Computed values

Formula & Case & Theory & Remark & Result \\
\hline
Pca2₁ HfO$_2$ with 3.12% Al on cation sites and 1.56% H on anion sites & stress-free, one quasi-random Hf31AlO63H cell & PBEsol & not checked against measurements & lattice constant a 5.226 Å; lattice constant b 5.004 Å; lattice constant c 5.024 Å \\
perovskite-type CaTiO$_3$ in which barium replaces 2 of the calcium atoms and hafnium replaces 2 of the titanium atoms in 8 formula units & one quasi-random cell, stress-free, space group Cc, pseudocubic axes a ≤ b ≤ c & LDA & not checked against measurements & lattice constant a 3.857 Å; lattice constant b 3.857 Å; lattice constant c 3.906 Å; volume per formula unit 58.10 Å³ \\
rock salt AlN with Sr on 8.33% of the cation sites and Hf on 8.33% of the cation sites & stress-free, one quasi-random Al40Sr4Hf4N48 cell & r2SCAN+rVV10 & not checked against measurements & lattice constant a 4.234 Å \\
TiO$_2$:Al (rutile, 2 Al_Ti + 1 V_O in 8 f.u.) & lowest arrangement found, (101) film clamped to the lattice of SnO2, space group P1, the ideal rutile cell's axes & r2SCAN+rVV10 & not checked against measurements; the film keeps a shear from its dopants' order & lattice constant a 4.721 Å; lattice constant b 4.748 Å; lattice constant c 2.919 Å \\
rock salt Zn0.67Mg0.33O with S on 2.08% of the anion sites & stress-free, one quasi-random Zn32Mg16O47S cell & r2SCAN+rVV10 & not checked against measurements & lattice constant a 4.256 Å \\
rock-salt AlN co-doped with 8.33 at.% Sr and 8.33 at.% Zr (cation basis) & stress-free, one quasi-random Al40Sr4Zr4N48 cell & LDA & not checked against measurements & lattice constant a 4.203 Å \\
Sr-Sn co-doped h-BN-like GaN (16.7% Sr, 16.7% Sn of cation sites), constrained to be planar & stress-free, one quasi-random Ga32Sr8Sn8N48 cell & LDA & not checked against measurements & lattice constant a 3.492 Å; lattice constant c 4.806 Å \\
Ca-doped layered hexagonal ZnS (16.7% of cation sites, layers held flat) & stress-free, one quasi-random Zn40Ca8S48 cell & PBEsol & not checked against measurements & lattice constant a 4.073 Å; lattice constant c 5.632 Å \\
layered hexagonal (held flat) Al0.75Sc0.25N with Hf on 6.25% of the cation sites and compensating vacancies on 2.08% of the cation sites & clamped to the wurtzite phase's (0001) plane at 0% biaxial strain, one quasi-random Al32Sc12Hf3N48 cell & r2SCAN+rVV10 & not checked against measurements & lattice constant a 3.274 Å; lattice constant c 4.496 Å \\
(Ti, Li)-codoped rock-salt MgO (2 Ti and 4 Li replacing Mg, 16 formula units) & lowest arrangement found, stress-free, space group C2/m, pseudocubic axes a ≤ b ≤ c & LDA & not checked against measurements & lattice constant a 4.130 Å; lattice constant b 4.130 Å; lattice constant c 4.146 Å; volume per formula unit 17.68 Å³; largest deviation of a cell angle from 90° 0.1 degrees \\
ZrO$_2$ in the polar orthorhombic Pca2_1 structure with Sr replacing 3.12% of the cations and O vacancies on 1.56% (compensating) and 1.56% (uncompensated) of the O sites & stress-free, one quasi-random Zr31SrO62 cell & LDA & not checked against measurements & lattice constant a 5.217 Å; lattice constant b 5.017 Å; lattice constant c 5.048 Å \\
rocksalt-structured ZnO with substitutional Sc (12.5% of cation sites) and charge-compensating cation vacancies (6.25% of cation sites) & stress-free, one quasi-random Zn39Sc6O48 cell & r²SCAN & - & lattice constant a 4.291 Å \\